Simulation summary

| crystal | space group | system | theory | 50% thermal conductivity accumulation frequency at 100 nm grain size [cm-1] | 90% thermal conductivity accumulation frequency at 100 nm grain size [cm-1] |
|---|---|---|---|---|---|
| LaCuZnP2 | P3m1 | at 600 K | r2SCAN | 63 | 108 |